DFT results

trigonal Ti3Pt3Ge2Si in No. 156 (-0.5% biaxial strain in the (0001) plane) was studied in GGA-PBE, where its perpendicular strain ε_⊥ along the (0001) normal equals 0.381 %.